First-principles data

At the PBE level, tetragonal ZnGa₂Se₄ (zinc gallium selenide) in I4̄ (using the ZnIn₂Se₄ cell parameters) (remark: doubtful) shows a static dielectric constant of 12.2.
At the PBEsol level, BiOF in R-3m (-1.2% biaxial strain in the (0001) plane) shows a static dielectric constant of 29.9.
At the PBE level, polar orthorhombic zirconium dioxide (+1% (100) biaxial strain) shows a static dielectric constant of 30.4. As measured, unstrained ZrO2 (phase not stated) has a static permittivity of 25 (approximate value).
According to PBE, tetragonal LiNbO₃ (lithium niobate) in P4mm has a static dielectric constant of 38.0. In experiments on LiNbO3 (R3c), the static permittivity is 28 (single crystal, 298 K, component along modulating field).
According to PBEsol, wurtzite AlN in P63mc (-1% biaxial strain in the (0001) plane) has a static dielectric constant of 8.5. When unstrained AlN (P63mc) is measured, the static permittivity is 9 (approximate).
At the PBE level, alpha-gallium nitride (+3% (0001) biaxial strain) shows a static dielectric constant of 12.0. Measurements on unstrained GaN (wurtzite, P63mc) find a static permittivity of 9.
At the LDA level, ScCu2AlO4 in P-3m1 shows a static dielectric constant of 11.2.
According to PBEsol, Ga3AlN4 in P-43m (-1% biaxial strain in the (001) plane) has a static dielectric constant of 9.7.
At the PBE level, hexagonal indium gallium aluminum oxide (In₂GaAlO₆) in P6̄m2 (uniaxial strain ε = -1.6% along [0001]) shows a static dielectric constant of 11.8.
According to PBE, CaMgNH in I41md has a static dielectric constant of 92.0.
According to PBE, rhombohedral LiBiO₃ (lithium bismuthate) in R3̄ (remark: doubtful) has a static dielectric constant of 15.1.
At the PBE+D3(BJ) level, ZrSnCl8 in P2 shows a static dielectric constant of 6.9.
According to PBE, tetragonal CaTiO₃ (calcium titanate) in P4mm has a static dielectric constant of 21.2. In the lab, CaTiO3 (perovskite, Pnma) shows a static permittivity of 165 (ceramic, 298 K, 0 to 10 MHz).
According to PBEsol, ZrSiC2 in R3m (remark: doubtful) has a static dielectric constant of 20.7.
At the PBEsol level, cubic diamond (carbon) (uniaxial strain ε = -0.5% along [110]) shows a static dielectric constant of 5.9. Measurements on unstrained C (diamond, Fd-3m) find a static permittivity of 5.5.
According to PBE, 2H-silicon carbide in P6₃mc (uniaxial strain ε = -1% along [11̄00]) has a static dielectric constant of 10.5. As measured, unstrained SiC (phase not stated) has a static permittivity of 10 (at high frequency).